Calculated properties

* low-density non-crystalline InGaZnO4 (mass density 5.53 g/cm³), Zn atom (bonded to 5 O; 3.76 Å from the defect) at an O vacancy holding one H (charge -1; as H on metal; the missing O was bonded to 3 In and 1 Ga; nearest metals Ga at 2.0 Å, In at 2.2 Å, In at 2.3 Å, In at 2.7 Å and In at 3.0 Å): HSE06 on r2SCAN geometries (remark: such values missed their lab check; a learned potential made the glass; metals trap two of the electrons, and in HSE06 such forms are almost never as stable as charge +1; the sign means little, as η is near 1) ⁶⁷Zn quadrupolar coupling constant C_Q -13.9 MHz